RPBE gives tetragonal Ti3VO8 [#115] a largest local magnetic moment (spin contribution) of 0.982 μ_B. PBE gives trigonal HfSiC2 [#156] a formation energy per atom of -0.11 eV/atom. MACE-MPA-0 (machine-learned potential) gives cubic Ni3Pd [#225] an atomic volume of 12.2 A^3/atom. r2SCAN predicts that tetragonal Ge3C [#115] (+3.6% shear strain between [100] and [001]) has a density of electronic states g(E) within roughly 0.2 eV on either side of the Fermi level of 0.082 states/eV per atom.